Computed values

At the r²SCAN level, a La2PdCu5(21-1) slab (P2_1/m) shows a WF of 3.3 eV.